{"compound": "LuNb2Al4", "space_group": "I4/mmm", "system": "+2% biaxial strain parallel to (001)", "method": "AM05", "density of states within about 0.2 eV of the Fermi energy [states/eV per atom]": 0.535}
{"compound": "Cs5AuO2Te", "space_group": "P4/mmm", "system": "-0.75% uniaxial strain along [001]", "method": "DFT (PBEsol)", "remark": "doubtful", "conduction-band effective mass [m₀]": 0.56}
{"compound": "InSe2", "space_group": "P-3m1", "method": "GW (G0W0@PBE)", "calculated band-gap energy [eV]": 0.00}
{"compound": "Ga2AlAs3", "space_group": "I-4m2", "system": "-1.2% biaxial strain parallel to (001)", "method": "DFT (PBEsol)", "lowest optical-branch frequency at the BZ center (negative for an imaginary mode) [1/cm]": 69.22}